Simulation summary

* CH₃ adsorbed on the clean Rh(111) surface, adsorbed without dissociation, 1.01/nm²: vdW-DF2 shortest adsorbate–surface C–Rh distance 2.13 Å